- Al3Ni2Th in P6/mmm, no. 191, (11-21) surface plane, nonmagnetic calculation: r2SCAN surface energy 1.7 J/m2
- Hf3HgN in Cmcm, no. 63, (011) surface plane: r2SCAN surface energy 1.9 J/m2
- Co8GaHf3 in R3m, no. 160, (0001) surface plane: r2SCAN surface energy 2.1 J/m2
- alpha-ThC2 in C2/c, (111) surface: r2SCAN+rVV10 surface energy 1.3 J/m2
- Ta4Ga2N in Pbam, (010) surface: r2SCAN+rVV10 surface energy 2.5 J/m2
- Na2Ni3O5 in P-1, no. 2, (100) surface plane: r2SCAN+U+rVV10 (remark: may be polar) surface energy 1.5 J/m2
- Hf4NiRh in F-43m, no. 216, (210) surface plane, nonmagnetic calculation: r2SCAN surface energy 2.2 J/m2
- Fe3GeNi12 in Im-3m, no. 229, (211) surface plane: r2SCAN surface energy 2.5 J/m2